Simulation summary

## Cd3SbClI2 (Pm)
GGA-PBEsol results
volume: 37.3 Å³/atom

## La3ScO (Pm-3m)
r²SCAN results
volume: 27.0 Å³/atom

## Ag2In (Cmcm), (001) biaxial strain, ε = -0.75%
SevenNet-0 (machine-learned potential) results
volume: 19.5 Å³/atom

## Ca5Mg (P4/mmm)
r²SCAN results
volume: 39.4 Å³/atom

## Cu2InAlO4 (C2/m)
GGA-PBEsol results
volume: 11.8 Å³/atom

## LuCu4In (F-43m), +3.6% biaxial strain in the (001) plane
r²SCAN results
volume: 15.6 Å³/atom

## ScZrP2 (R-3m)
MACE-MPA-0 (machine-learned potential) results
volume: 18.3 Å³/atom

## MgCuO2 (Cmme), uniaxial [010] strain of +3%
r²SCAN results
volume: 9.4 Å³/atom

## BaRu2Sn (R-3m)
MACE-MPA-0 (machine-learned potential) results
volume: 26.4 Å³/atom

## CsNaLiTaS4 (I-4), pressure: 1 GPa
HSE results
volume: 27.0 Å³/atom

## HfS2 (R-3m), at 1 GPa
vdW-DF2 results
volume: 24.0 Å³/atom

## cesium hydrosulfide (P2_1/m)
r²SCAN results
volume: 31.1 Å³/atom